formula & symmetry & case & method & E$_{strained}$ − E$_{unstrained}$ [meV/atom] & uniaxial stress (tension positive) [GPa] \\
\hline
Fe1 Sb1 Se3 & R3, #146 & +0.8% uniaxial strain along [11-20] & SevenNet-0 (machine-learned potential) & 0.233 & 0.435 \\